Simulation summary

Crystal, Space group, System, Method, Work function Φ [eV]
Y2RuIr3, R-3m, (0001) surface, r2SCAN, 2.97